Simulation summary

Within PBEsol with the coupling to phonons, PdSe2 (Pnnm) is found to have a Sommerfeld coefficient of 7.72 mJ/(mol K²).
Within r2SCAN with independent particles and HSE06's gap, at 589 nm, O3 Rb4 Te2 (P3m1) is found to have an optical birefringence at λ = 589 nm (provided ħω is below the direct bandgap) of 0.081 and a refractive index at 589 nm (for photon energies below the direct gap) of 1.99.
Within DFT (r2SCAN), NaAuO2 (C2/m) is found to have a net magnetic moment μ of 0.00 μ_B/atom.
KSnBr2F (P21) was studied in DFT (r2SCAN), where its calculated smallest valence-to-conduction band separation at the same k-point equals 3.22 eV.
Within DFT-PBEsol, LaPd3Be2 (P6/mmm) is found to have a formation energy of -0.70 eV atom⁻¹.
Cl1 I1 Zn1 (P42/nmc) was studied in rev-vdW-DF2, where its calculated smallest valence-to-conduction band separation at the same k-point equals 2.41 eV.
Al7 Li1 (Fm-3m) was studied in DFT-PBEsol, where its Allen–Dynes logarithmic average frequency equals 25.6 meV, its London magnetic penetration depth of the defect-free crystal equals 26 nm, its clean-limit coherence length equals 1680 nm and its λ × mean-squared phonon energy equals 352 meV².
Within DFT-PBE, SrSn3Sb4 (Pm-3m) is found to have a net magnetic moment μ of 0.00 μ_B/atom.
BaPtSb (P63/mmc) was studied in r2SCAN+rVV10, where its decomposition energy ΔEd (compound minus competing phases) equals 7 meV/atom and its N(EF) equals 0.90 per eV per atom.
Within r2SCAN+U, Co1 K3 O4 (I-43m) is found to have a mass density of 2.93 g cm⁻³.
ThRh2Ge2 (P4/nmm) was studied in DFT (r2SCAN), where its net magnetic moment μ equals 0.00 μ_B/atom.
Within r2SCAN, from the optical spectrum, CaPtSb (Pnma) is found to have an ωp,intra of 3.89 eV.